First-principles data

According to HSE06 on r²SCAN geometries, a Zn atom (bonded to 4 O; 3.47 Å from the defect) at interstitial H (charge -1; as H on metal; nearest metals Zn at 1.7 Å, Zn at 1.8 Å, Zn at 3.5 Å, Ga at 3.6 Å and In at 3.7 Å) in low-density non-crystalline InGaZnO₄ (mass density 5.24 g/cm³) (remark: such values missed their lab check; a learned potential made the glass; usually not the lowest form at this charge; includes a lasting rearrangement of the glass; the sign means little, as η is near 1) has a quadrupole coupling C_Q of ⁶⁷Zn of 28.4 MHz.